Simulation summary

Formula & Symmetry & Case & Method & Result \\
\hline
HT-clinoenstatite magnesium metasilicate & - & - & AMSET without the carriers' screening of phonons (r2SCAN's bands fitted to HSE06's, with spin-orbit coupling) & relative contribution of polar optical phonons to electron scattering in the pure crystal at 600 K 98 %; AMSET n-type PF_best/PF_worst at 600 K and the optimal doping for the best axis 1.1; n-type PF_max at 600 K (AMSET, best axis) 1.6 μW/(cm K²); electrical conductivity σ calculated with AMSET for 10¹⁹ cm⁻³ electron doping at 600 K 21 S/cm; μ$_{e}$ (n = 10¹⁹ cm⁻³, 600 K, AMSET) 13 cm2/V·s \\
π-erbium borate & - & - & r2SCAN+rVV10 & formation energy per atom -3.5 eV atom⁻¹ \\
Al$_{3}$Co$_{7}$ & C2/m & - & r2SCAN meta-GGA & spin polarization of the current (negative for minority spin) 82 %; lowest intraband plasma frequency over all polarization directions 4.97 eV; intraband plasma frequency maximised over crystal directions 5.92 eV; ρλ figure of merit 11.1 10⁻¹⁶ Ω m²; ρ$_{0λ}$ along the optimal transport axis 8.3 10⁻¹⁶ Ω m²; worst-axis ρλ product 14.6 10⁻¹⁶ Ω m² \\
CdSiAsP & Cc & (221) surface & r2SCAN meta-GGA & surface energy per unit area 0.7 J m-2 \\
MoN$_{2}$Ti & P6$_{3}$/mmc & (10-12)-oriented surface & r2SCAN meta-GGA & surface energy per unit area 2.3 J m-2 \\
GeTeZr$_{2}$ & P6$_{3}$/mmc & - & r2SCAN meta-GGA & mass per unit volume 6.99 g/cc; signed distance to the hull of all other phases (positive above) -22 meV per atom; cohesion energy 5.39 eV atom⁻¹; density of states at the Fermi level 0.29 per eV per atom \\
Cd$_{3}$Se$_{2}$Te & P3m1 & start: r²SCAN, carriers: electrons & G₀W₀@r2SCAN, with spin-orbit coupling where it matters, averaged at 300 K, over all directions & ⟨m$_{e}$*⟩ (G₀W₀) 0.113 m0 \\
Ga$_{3}$Mg$_{2}$Mn & Cmcm & - & r2SCAN meta-GGA & highest magnetic moment on any atom 3.18 μB; J$_{s}$ 0.00 T; Fermi-level spin polarization magnitude 0.00 %; min(E$_{non}$-FM) − E$_{FM}$ -54 meV per magnetic atom \\